| Compound | Case | Method | Remark | Result |
|---|---|---|---|---|
| amorphous InGaZnO4 quenched at 270 K/ps | O atom (bonded to 2 In and 2 Zn; 3.51 Å from the defect) at an O vacancy holding one H (charge -1; as H on metal; the missing O was bonded to 1 In, 1 Ga and 1 Zn; nearest metals Zn at 1.6 Å, In at 2.0 Å, Ga at 2.5 Å, Zn at 3.1 Å and Zn at 3.5 Å) | HSE06 on r²SCAN geometries | such values missed their lab check; a learned potential made the glass; it may ionize in a larger cell; metals trap two of the electrons, and in HSE06 such forms are almost never as stable as charge +1; includes a lasting rearrangement of the glass | ¹⁷O QCC (C_Q) 3.14 MHz |
| a-InGaZnO (In:Ga:Zn = 2:1:2) | O atom (bonded to 1 In, 1 Ga and 2 Zn; 2.73 Å from the defect) at an O vacancy holding one H (charge -1; as H on metal; the missing O was bonded to 2 In, 1 Ga and 1 Zn; nearest metals Zn at 1.9 Å, In at 2.0 Å, In at 2.5 Å, Ga at 2.6 Å and Zn at 3.2 Å) | DFT (r2SCAN) | such values missed their lab check; a learned potential made the glass; metals trap two of the electrons, and in HSE06 such forms are almost never as stable as charge +1 | ¹⁷O QCC (C_Q) -1.59 MHz; η_Q 0.70 |
| a-InGaZnO (In:Ga:Zn = 1:3:6) | O atom (bonded to 2 Ga and 1 Zn at 1.84 to 2.01 Å), defect-free, melt-quenched sample 1 | DFT (r2SCAN) | such values missed their lab check; a learned potential made the glass | ¹⁷O QCC (C_Q) 5.14 MHz; η_Q 0.64 |
| amorphous ternary oxide containing gallium and zinc in a mole ratio of 5 to 1 | O atom (neighbours Ga at 1.85 Å (which has 5 O), Ga at 1.89 Å (5 O), Ga at 1.89 Å (5 O); 3.82 Å from the defect) at an O vacancy holding one H (charge -1; as H on metal; the missing O was bonded to 2 Ga and 1 Zn; nearest metals Ga at 1.2 Å, Ga at 1.8 Å, Zn at 2.5 Å, Ga at 3.3 Å and Ga at 3.3 Å) | LAK on r²SCAN geometries | such values missed their lab check; a learned potential made the glass; metals trap two of the electrons, and in HSE06 such forms are almost never as stable as charge +1; the sign means little, as η is near 1 | ¹⁷O QCC (C_Q) 3.70 MHz; η_Q 0.97 |
| a-InGaZnO (In:Ga:Zn = 3:1:1) | O atom (bonded to 2 In and 1 Ga at 1.90 to 2.10 Å), defect-free, melt-quenched sample 4 | LAK on r²SCAN geometries | such values missed their lab check; a learned potential made the glass | ¹⁷O QCC (C_Q) 4.01 MHz |
| amorphous In-Zn oxide (In:Zn = 1:2) | O atom (bonded to 2 In and 2 Zn; 2.84 Å from the defect) at interstitial H (charge +1; as a hydroxyl; nearest metals Zn at 2.5 Å, Zn at 2.6 Å, In at 2.6 Å, In at 2.6 Å and Zn at 2.8 Å) | DFT (r2SCAN) | such values missed their lab check; a learned potential made the glass | ¹⁷O QCC (C_Q) 2.61 MHz; η_Q 0.69 |
| amorphous In-Ga-Zn oxide (In:Ga:Zn = 1:1:2) | O atom (bonded to 1 In, 1 Ga and 1 Zn; 2.94 Å from the defect) at interstitial H (charge -1; as H on metal; nearest metals Zn at 1.7 Å, In at 1.9 Å, Ga at 2.9 Å, Zn at 3.4 Å and Zn at 3.5 Å) | HSE06 on r²SCAN geometries | such values missed their lab check; a learned potential made the glass; usually not the lowest form at this charge | ¹⁷O QCC (C_Q) 5.50 MHz |
| amorphous In-Ga-Zn oxide (In:Ga:Zn = 1:1:4) | O atom (bonded to 1 In and 3 Zn; 3.62 Å from the defect) at an O vacancy (charge 0; the missing O was bonded to 1 Ga and 3 Zn; nearest metals Zn at 1.5 Å, Ga at 1.6 Å, Zn at 2.2 Å, Zn at 2.6 Å and Zn at 2.8 Å) | LAK on r²SCAN geometries | such values missed their lab check; a learned potential made the glass; includes a lasting rearrangement of the glass | ¹⁷O QCC (C_Q) -1.80 MHz |
| amorphous In-Ga oxide (In:Ga = 3:1) | O atom (bonded to 2 In and 1 Ga; 2.86 Å from the defect) at an O vacancy holding one H (charge +1; as H on metal; the missing O was bonded to 1 In and 2 Ga; nearest metals Ga at 2.1 Å, In at 2.3 Å, Ga at 2.7 Å, Ga at 3.3 Å and In at 3.5 Å) | HSE06 on r²SCAN geometries | such values missed their lab check; a learned potential made the glass | ¹⁷O QCC (C_Q) 5.13 MHz |
| amorphous ternary oxide containing indium and gallium in a mole ratio of 1 to 1 | O atom (bonded to 2 In and 1 Ga at 1.84 to 2.20 Å) (the higher in coupling of 2 such), defect-free, melt-quenched sample 2 | HSE06 on r²SCAN geometries | such values missed their lab check; a learned potential made the glass | ¹⁷O QCC (C_Q) 6.75 MHz |
| a-InGaZnO (In:Ga:Zn = 4:2:3) | O atom (bonded to 1 In and 2 Ga at 1.86 to 2.17 Å), defect-free, melt-quenched sample 2 | HSE06 on r²SCAN geometries | such values missed their lab check; a learned potential made the glass | ¹⁷O QCC (C_Q) 4.71 MHz |
| a-InGaZnO (In:Ga:Zn = 2:3:1) | O atom (bonded to 1 In, 2 Ga and 1 Zn at 1.82 to 2.29 Å), defect-free, melt-quenched sample 2 | r²SCAN with semicore states | such values missed their lab check; a learned potential made the glass | ¹⁷O QCC (C_Q) -3.67 MHz |
| amorphous ternary oxide containing indium and zinc in a mole ratio of 1 to 1 | O atom (bonded to 2 In and 2 Zn at 2.08 to 2.21 Å), defect-free, melt-quenched sample 3 | HSE06 on r²SCAN geometries | such values missed their lab check; a learned potential made the glass | ¹⁷O QCC (C_Q) 1.71 MHz |
| amorphous In-Ga-Zn oxide (In:Ga:Zn = 5:1:6) | O atom (bonded to 3 In; 3.38 Å from the defect) at interstitial H (charge +1; as a hydroxyl; nearest metals Zn at 2.4 Å, Zn at 2.6 Å, In at 2.7 Å, In at 2.9 Å and Zn at 3.0 Å) | HSE06 on r²SCAN geometries | such values missed their lab check; a learned potential made the glass; the sign means little, as η is near 1 | ¹⁷O QCC (C_Q) -3.35 MHz |
| a-Ga2O3 | O atom (bonded to 3 Ga at 1.83 to 1.99 Å) (the higher in coupling of 2 such), defect-free, melt-quenched sample 4 | LAK on r²SCAN geometries | such values missed their lab check; a learned potential made the glass | ¹⁷O QCC (C_Q) 6.30 MHz |
| amorphous ternary oxide containing indium and zinc in a mole ratio of 1 to 3 | O atom (bonded to 2 In and 2 Zn; 3.88 Å from the defect) at an O vacancy (charge 0; the missing O was bonded to 1 In and 3 Zn; nearest metals Zn at 1.7 Å, Zn at 1.9 Å, In at 2.2 Å, Zn at 2.4 Å and Zn at 3.1 Å) | LAK on r²SCAN geometries | such values missed their lab check; a learned potential made the glass; it may ionize in a larger cell | ¹⁷O QCC (C_Q) 3.19 MHz |
| a-InGaZnO (In:Ga:Zn = 3:1:2) | O atom (bonded to 2 In and 1 Ga; 3.37 Å from the defect) at interstitial H (charge -1; as a hydroxyl; nearest metals In at 2.4 Å, In at 2.5 Å, Ga at 2.6 Å, Zn at 2.7 Å and Zn at 2.8 Å) | LAK on r²SCAN geometries | such values missed their lab check; a learned potential made the glass; metals trap two of the electrons, and in HSE06 such forms are almost never as stable as charge +1 | ¹⁷O QCC (C_Q) 3.97 MHz |
| amorphous In-Ga-Zn oxide (In:Ga:Zn = 1:2:1) | O atom (bonded to 2 Ga and 1 Zn; to 2 Ga and 2 Zn without the defect; 3.55 Å from the defect) at an O vacancy holding one H (charge -1; as H on metal; the missing O was bonded to 1 In, 2 Ga and 1 Zn; nearest metals Ga at 1.6 Å, In at 1.8 Å, Ga at 2.1 Å, Zn at 2.6 Å and Zn at 3.6 Å) | HSE06 on r²SCAN geometries | such values missed their lab check; a learned potential made the glass; metals trap two of the electrons, and in HSE06 such forms are almost never as stable as charge +1 | ¹⁷O QCC (C_Q) 3.69 MHz |
| amorphous ternary oxide containing indium and gallium in a mole ratio of 1 to 5 | O atom (neighbours Ga at 1.83 Å (which has 4 O), Ga at 1.90 Å (4 O), Ga at 2.01 Å (4 O); 2.27 Å from the defect) at an O vacancy holding one H (charge +1; as H on metal; the missing O was bonded to 3 Ga; nearest metals Ga at 1.8 Å, Ga at 1.8 Å, Ga at 2.2 Å, Ga at 3.5 Å and Ga at 3.9 Å) | LAK on r²SCAN geometries | such values missed their lab check; a learned potential made the glass | ¹⁷O QCC (C_Q) 5.07 MHz; η_Q 0.65 |
| amorphous Ga-Zn oxide (Ga:Zn = 2:1) | O atom (bonded to 2 Ga and 1 Zn at 1.84 to 1.97 Å), defect-free, quenched sample 2 | LAK on r²SCAN geometries | such values missed their lab check; a learned potential made the glass | ¹⁷O QCC (C_Q) 5.00 MHz |
| a-InGaZnO (In:Ga:Zn = 1:3:2) | O atom (bonded to 1 In, 2 Ga and 1 Zn; 3.22 Å from the defect) at an O vacancy (charge +2; the missing O was bonded to 2 In and 1 Ga; nearest metals Ga at 2.0 Å, Ga at 2.4 Å, In at 2.4 Å, In at 3.0 Å and Ga at 3.0 Å) | LAK on r²SCAN geometries | such values missed their lab check; a learned potential made the glass; includes a lasting rearrangement of the glass | ¹⁷O QCC (C_Q) -2.06 MHz |
| a-InGaZnO (In:Ga:Zn = 1:4:1) | O atom (bonded to 3 Ga; 3.16 Å from the defect) at an O vacancy holding two H (charge 0; as two H on metals; the missing O was bonded to 1 In and 2 Ga; nearest metals Ga at 2.1 Å, Ga at 2.4 Å, In at 2.5 Å, Ga at 2.9 Å and Ga at 3.3 Å) | LAK on r²SCAN geometries | such values missed their lab check; a learned potential made the glass | ¹⁷O QCC (C_Q) 4.52 MHz |
| amorphous In-Ga-Zn oxide (In:Ga:Zn = 4:1:1) | O atom (of a hydroxyl; neighbours In at 2.12 Å (which has 5 O), In at 2.21 Å (6 O), Zn at 2.36 Å (5 O); H at 0.984 Å; 0.98 Å from the defect) at interstitial H (charge +1; as a hydroxyl; nearest metals Ga at 2.5 Å, In at 2.5 Å, In at 2.5 Å, Zn at 2.7 Å and In at 3.3 Å) | HSE06 on r²SCAN geometries | such values missed their lab check; a learned potential made the glass | ¹⁷O QCC (C_Q) -4.76 MHz; η_Q 0.68 |
| amorphous In-Ga-Zn oxide (In:Ga:Zn = 2:1:3) | O atom (bonded to 2 In and 2 Zn; 3.39 Å from the defect) at an O vacancy (charge 0; the missing O was bonded to 1 In, 2 Ga and 1 Zn; nearest metals Ga at 1.5 Å, In at 1.9 Å, Zn at 2.0 Å, Ga at 2.4 Å and In at 3.2 Å) | DFT (r2SCAN) | such values missed their lab check; a learned potential made the glass | ¹⁷O QCC (C_Q) -1.85 MHz; η_Q 0.04 |